Simulation summary

Calculations on Pca2₁ Hf0.5Zr0.5O2 with 12.5% Ta on cation sites and 6.25% N on anion sites (zero stress, one Hf14Zr14Ta4O60N4 special quasirandom structure (SQS)) with r²SCAN+rVV10 yield a mean Born effective charge of Ta of 6.11 e, a mean Born effective charge of Hf of 5.27 e, a mean Born effective charge of Zr of 5.39 e, a mean Born effective charge of O of -2.68 e and a mean Born effective charge of N of -3.24 e.